{"formula": "bare (0001) surface of α-Al2O3", "case": "C atom (in C2H6N; bonded to 3 H and N; one of 2 alike) of the adsorbed product of the step SiMe3(NMe2) → SiMe3* + NMe2*, surface coverage 0.73 nm⁻²", "xc": "r²SCAN ΔSCF on r²SCAN+rVV10 geometries", "remark": "not checked against measurements; the product may have lower forms", "core-level C 1s binding-energy shift (relative to C bonded to 3 H and N in gaseous SiMe3(NMe2)) [eV]": -1.88, "initial-state part of the C 1s shift (relative to C bonded to 3 H and N in gaseous SiMe3(NMe2)) [eV]": -1.01, "final-state (screening) part of the C 1s shift (relative to C bonded to 3 H and N in gaseous SiMe3(NMe2)) [eV]": -0.87}
{"formula": "tetragonal (P42/nmc) HfO2 with Gd on 12.5% of the cation sites, Ce on 6.25% of the cation sites and compensating vacancies on 3.12% of the O sites", "case": "stress-free, one quasi-random Hf26Gd4Ce2O62 cell", "xc": "r²SCAN+rVV10", "remark": "not checked against measurements; the tetragonal cell is distorted, and is tetragonal only on average", "Hill bulk modulus [GPa]": 205, "Hill shear modulus [GPa]": 75}
{"formula": "3C-SiC", "sg": "F-43m", "case": "Ni on Si's site, charge +2, no free-carrier scattering, 1e20 defects/cm³", "xc": "PBEsol (partly with r²SCAN force constants) + T-matrix and Boltzmann transport", "remark": "the same calculation in r2SCAN missed its lab check on dopants that give free carriers; the defect's scattering is probably a little low; may not be converged in the phonon mesh; from a small supercell, whose images affect the defect strongly", "reduction of the lattice thermal conductivity at 300 K [%]": 53, "added thermal resistivity at 300 K [m K/kW]": 2.3}
{"formula": "gas-phase abstraction Ir(MeCp)(chd) + O → Ir(cyclo[C(CH2)CHCHCHCH])(chd) + OH", "case": "chd: 1,3-cyclohexadiene", "xc": "ωB97X-D3(BJ)", "activation entropy at 298 K and 1 bar (from separated reactants, triplet path) [J/(mol K)]": -118.9, "zero-point contribution to the activation enthalpy (from separated reactants, triplet path) [kJ/mol]": -13.7}
{"formula": "dipolar dissociation (DD) channel e⁻ + SbClBr2 → Br⁻ + [SbClBr]⁺ + e⁻ (gas phase)", "xc": "CCSD(T)//ωB97X-D3(BJ)", "remark": "not checked against measurements", "thermochemical threshold energy at 0 K [eV]": 7.65}
{"formula": "the gas-phase reaction CH3N(CH3)CH2CH2NCH2 → CH3N(CH3)CH2CH2 + CH2N", "xc": "r²SCAN-D4//PBE0-D3(BJ)", "remark": "not checked against measurements", "reaction enthalpy at 298 K [kJ/mol]": 269.7}
{"formula": "rupture of the Ge–Si bond of GeH2(SiH3)-SiH3 (a molecular model of SiGe) by F⁻-assisted water attack in aqueous medium", "case": "microsolvated by 3 additional H2O, c(etchant) = 1 mol/L, direct path without an adduct", "xc": "LC-ωPBE-D3(BJ)/SMD//B3LYP-D4", "remark": "this method missed its lab check; in ωB97M-V/SMD it lies below a neighboring minimum, so is no barrier from that side", "Gibbs energy of the second transition state relative to the separated reactants (2 H transfers, 25 °C) [kJ/mol]": 174.3}
{"formula": "CH3CC/Ru(0001)", "xc": "rev-vdW-DF2", "shortest bond from adsorbate C to surface Ru [Å]": 1.97, "longest C-C bond length within the adsorbate [Å]": 1.50, "C-H bond length within the adsorbate [Å]": 1.10}
{"formula": "gas-phase dissociation VO(OMe) → VO + OCH3", "xc": "r²SCAN-D4//ωB97X-D3(BJ)", "remark": "not checked against measurements", "bond dissociation energy at 0 K [eV]": 3.67}
{"formula": "pristine Ir(111)", "case": "F atom (bonded to S; F-S 1.67 Å; one of 2 alike) of intact adsorbed SF4, surface coverage 0.98 nm⁻²", "xc": "RPBE ΔSCF on r²SCAN+rVV10 geometries", "remark": "not checked against measurements; at best metastable, as a reacted form is lower", "core-level F 1s binding-energy shift (relative to F bonded to S in gaseous SF4, 1.66 Å from its heavy neighbour, after adding the adsorbate-free surface's work function) [eV]": -2.63}
{"formula": "gaseous W(NtBu)2(NMe2)2", "case": "name: bis(tert-butylimido)bis(dimethylamido)tungsten (BTBMW)", "xc": "ωB97M-V//ωB97X-D3(BJ)", "W 5d share of the extra electron's orbital in the relaxed anion [%]": 62, "N 2p share of the extra electron's orbital in the relaxed anion [%]": 19, "W 6s share of the extra electron's orbital in the relaxed anion [%]": 7, "root-mean-square radius of the extra electron's orbital in the relaxed anion [Å]": 1.8}
{"formula": "solid Zn(C9H12N2)(acac)2 (C9H12N2 has SMILES c1cc(N2CCCC2)ccn1)", "case": "molecular crystal, space group Fdd2, 2 formula units per primitive cell", "xc": "r²SCAN+rVV10//rev-vdW-DF2", "remark": "the same calculation in rev-vdW-DF2 missed its lab check on differences between like compounds", "static sublimation energy (no vibrations) [kJ/mol]": 215.9, "sublimation enthalpy at 298 K (estimated as the static energy minus 2RT) [kJ/mol]": 210.9}
{"formula": "α-quartz SiO2", "sg": "P3_221, trigonal", "case": "C_O-Mg_Si associate, q = 0, S = 1, approximate C1 symmetry", "xc": "PBEsol on HSE06 geometries", "remark": "the ground state is unsure", "net spin on all the C atoms [electrons]": 1.50, "net spin on all the Mg atoms [electrons]": 0.01, "net spin on all the O atoms [electrons]": 0.36, "net spin on all the Si atoms [electrons]": 0.13}
{"formula": "B-Nb2O5", "case": "B_i", "xc": "DFT (r2SCAN)", "Bader charge of the B atom (defect charge +3) [e]": 2.44}
{"formula": "4H-SiC:P (P63mc, [P] = 1.3×10²¹ cm⁻³, 2.78% of C sites)", "case": "periodically repeated neutral dopants, h site coordinated by 4 Si, r2SCAN lattice constants of the pristine host, site symmetry 3m, no SOC", "xc": "TASK on r²SCAN geometries", "remark": "not checked against measurements; another form is close in energy, and other methods may prefer it", "band velocity relative to the undoped band's (corrected for the array's band folding, at the Fermi surface)": 0.98, "spectral weight kept by the unfolded band (at the Fermi surface) [%]": 91, "share of the band on P (at the Fermi surface) [%]": 3.5, "share of the band on the replaced atom before doping (at the Fermi surface) [%]": 0.7}
{"formula": "dissociative attachment process e + VOBr3 → O⁻ + VBr3 in the gas phase", "xc": "r²SCAN-D4//ωB97X-D3(BJ)", "remark": "not checked against measurements; the double hybrid and the other functionals disagree", "thermochemical threshold energy at 0 K [eV]": 4.67}